MgScPt [P-62m], (10-10) surface, 12.3 Å film by r2SCAN => work function 3.37 eV
Pt2Sn5, (10-11)-cut slab, about 8 Å thick, with Pb for the outermost Sn by PBEsol => work function 3.97 eV
MgZrPdCu [F-43m], (110) surface, 13.6 Å film by LDA => work function 3.99 eV
HfTi2Zn3(101) surface [P4/mmm, tetragonal], 12.0 Å film by r2SCAN => work function 3.89 eV
Ga3Bi(0001) surface [P6_3/mmc, hexagonal], 6.9 Å film by r2SCAN-L => work function 4.11 eV
La3RuSn [P21/m], (010) surface, 7.2 Å film by r2SCAN => work function 2.15 eV
PdAgSn2, (11-20)-cut slab, about 10 Å thick by PBEsol => work function 4.51 eV
FePd2O6 [P-31m, trigonal], nanosheet, 1 layer by r2SCAN => work function 7.21 eV
BaZn2Sb2(100) surface [P4/nmm, tetragonal], 12.6 Å film by r2SCAN => work function 3.69 eV
Zr3Se4Te2 [C2/m, monoclinic], nanosheet, 2 layers by rVV10 => work function 5.17 eV
Sr2Cu(010) surface [C2/m, monoclinic], 8.6 Å film by PBEsol => work function 2.77 eV
Au5Cu6Zn(001) surface [Immm, orthorhombic], 17.7 Å film by r2SCAN => work function 4.75 eV
Au3Cu(100) surface [I4/mmm, tetragonal], 4.0 Å film by LDA => work function 5.22 eV
rock-salt zirconium mononitride(110) surface, 9.7 Å film by r2SCAN+SOC => work function 2.59 eV; vs expt.: ZrN (Fm-3m): work function 3.9 eV
ScO [R-3m], (10-10) surface, 9.5 Å film by r2SCAN => work function 3.22 eV
HfZr2Ti2N5 [Immm], (001) surface, 15.6 Å film by SCAN+rVV10 => work function 3.43 eV